DFT results

With r2SCAN, we obtain for rhombohedral Sc4Ni2RhIn (R-3m) a 400–700 nm absorption cross section per volume of a sphere in water in the small-particle limit of 18 μm²/μm³ and a 700–1350 nm absorption cross section per volume of a sphere in water in the small-particle limit of 8.7 μm²/μm³.

Calculations on RhPt2Al3 (P4/mmm) with r2SCAN yield a 400–700 nm absorption cross section per volume of a sphere in water in the small-particle limit of 22 μm²/μm³ and a 700–1350 nm absorption cross section per volume of a sphere in water in the small-particle limit of 6.7 μm²/μm³.

Calculations on rhombohedral LaPd4CuSb2 (R-3m) with r2SCAN yield a 400–700 nm absorption cross section per volume of a sphere in water in the small-particle limit of 23 μm²/μm³ and a 700–1350 nm absorption cross section per volume of a sphere in water in the small-particle limit of 6.0 μm²/μm³.

With r2SCAN, we obtain for trigonal Sc2NH2 (P-3m1) a 400–700 nm absorption cross section per volume of a sphere in water in the small-particle limit of 14 μm²/μm³ and a 700–1350 nm absorption cross section per volume of a sphere in water in the small-particle limit of 13 μm²/μm³.

Calculations on tetragonal CuAu6Ga (I4/mmm) with r2SCAN yield a 400–700 nm absorption cross section per volume of a sphere in water in the small-particle limit of 27 μm²/μm³ and a 700–1350 nm absorption cross section per volume of a sphere in water in the small-particle limit of 1.5 μm²/μm³.

With r2SCAN, we obtain for orthorhombic Fe2Rh (Cmmm) a 400–700 nm absorption cross section per volume of a sphere in water in the small-particle limit of 11 μm²/μm³ and a 700–1350 nm absorption cross section per volume of a sphere in water in the small-particle limit of 4.7 μm²/μm³.

With r2SCAN, we obtain for orthorhombic MgAu2In2 (Pmmn) a 400–700 nm absorption cross section per volume of a sphere in water in the small-particle limit of 14 μm²/μm³ and a 700–1350 nm absorption cross section per volume of a sphere in water in the small-particle limit of 3.6 μm²/μm³.

Calculations on orthorhombic SrLaRh2Al4 (Amm2) with r2SCAN yield a 400–700 nm absorption cross section per volume of a sphere in water in the small-particle limit of 21 μm²/μm³ and a 700–1350 nm absorption cross section per volume of a sphere in water in the small-particle limit of 6.8 μm²/μm³.

Calculations on monoclinic IrPt3Si4 (Pm) with r2SCAN yield a 400–700 nm absorption cross section per volume of a sphere in water in the small-particle limit of 8.6 μm²/μm³ and a 700–1350 nm absorption cross section per volume of a sphere in water in the small-particle limit of 6.1 μm²/μm³.

Calculations on hexagonal LiAuAl (P6_3/mmc) with r2SCAN yield a 400–700 nm absorption cross section per volume of a sphere in water in the small-particle limit of 18 μm²/μm³ and a 700–1350 nm absorption cross section per volume of a sphere in water in the small-particle limit of 2.7 μm²/μm³.

With r2SCAN, we obtain for hexagonal Ca2Cu2SbP (P-6m2) a 400–700 nm absorption cross section per volume of a sphere in water in the small-particle limit of 11 μm²/μm³ and a 700–1350 nm absorption cross section per volume of a sphere in water in the small-particle limit of 0.32 μm²/μm³.

With r2SCAN, we obtain for orthorhombic Ru5Pt (Amm2) a 400–700 nm absorption cross section per volume of a sphere in water in the small-particle limit of 5.9 μm²/μm³ and a 700–1350 nm absorption cross section per volume of a sphere in water in the small-particle limit of 2.3 μm²/μm³.

With r2SCAN, we obtain for tetragonal Cu15Ga4Si (P4/mmm) a 400–700 nm absorption cross section per volume of a sphere in water in the small-particle limit of 25 μm²/μm³ and a 700–1350 nm absorption cross section per volume of a sphere in water in the small-particle limit of 2.3 μm²/μm³.

Calculations on TaNb5W6 (Immm) with r2SCAN yield a 400–700 nm absorption cross section per volume of a sphere in water in the small-particle limit of 13 μm²/μm³ and a 700–1350 nm absorption cross section per volume of a sphere in water in the small-particle limit of 4.2 μm²/μm³.

Calculations on rhombohedral LaPt5Sb (R-3) with r2SCAN yield a 400–700 nm absorption cross section per volume of a sphere in water in the small-particle limit of 13 μm²/μm³ and a 700–1350 nm absorption cross section per volume of a sphere in water in the small-particle limit of 3.6 μm²/μm³.

With r2SCAN, we obtain for Rh2SbTe3 (Pm) a 400–700 nm absorption cross section per volume of a sphere in water in the small-particle limit of 8.8 μm²/μm³ and a 700–1350 nm absorption cross section per volume of a sphere in water in the small-particle limit of 3.6 μm²/μm³.

With r2SCAN, we obtain for YScIr2 (Cmmm) a 400–700 nm absorption cross section per volume of a sphere in water in the small-particle limit of 24 μm²/μm³ and a 700–1350 nm absorption cross section per volume of a sphere in water in the small-particle limit of 3.9 μm²/μm³.

Calculations on tetragonal LaRuGeN (P4/nmm) with r2SCAN yield a 400–700 nm absorption cross section per volume of a sphere in water in the small-particle limit of 13 μm²/μm³ and a 700–1350 nm absorption cross section per volume of a sphere in water in the small-particle limit of 11 μm²/μm³.

Calculations on tetragonal CaIr2Ga2 (I4/mmm) with r2SCAN yield a 400–700 nm absorption cross section per volume of a sphere in water in the small-particle limit of 18 μm²/μm³ and a 700–1350 nm absorption cross section per volume of a sphere in water in the small-particle limit of 4.1 μm²/μm³.

Calculations on rhombohedral YScTeSe (R3m) with r2SCAN yield a 400–700 nm absorption cross section per volume of a sphere in water in the small-particle limit of 23 μm²/μm³ and a 700–1350 nm absorption cross section per volume of a sphere in water in the small-particle limit of 7.6 μm²/μm³.

With r2SCAN, we obtain for orthorhombic Ti4PdCu (Cmmm) a 400–700 nm absorption cross section per volume of a sphere in water in the small-particle limit of 15 μm²/μm³ and a 700–1350 nm absorption cross section per volume of a sphere in water in the small-particle limit of 3.6 μm²/μm³.

With r2SCAN, we obtain for tetragonal Y2RhIr3Ga4 (P-4m2) a 400–700 nm absorption cross section per volume of a sphere in water in the small-particle limit of 15 μm²/μm³ and a 700–1350 nm absorption cross section per volume of a sphere in water in the small-particle limit of 5.1 μm²/μm³.

With r2SCAN, we obtain for hexagonal Sc3CoGa5 (P-62m) a 400–700 nm absorption cross section per volume of a sphere in water in the small-particle limit of 12 μm²/μm³ and a 700–1350 nm absorption cross section per volume of a sphere in water in the small-particle limit of 4.9 μm²/μm³.

Calculations on monoclinic Nb2W2Mo3 (C2/m) with r2SCAN yield a 400–700 nm absorption cross section per volume of a sphere in water in the small-particle limit of 11 μm²/μm³ and a 700–1350 nm absorption cross section per volume of a sphere in water in the small-particle limit of 4.0 μm²/μm³.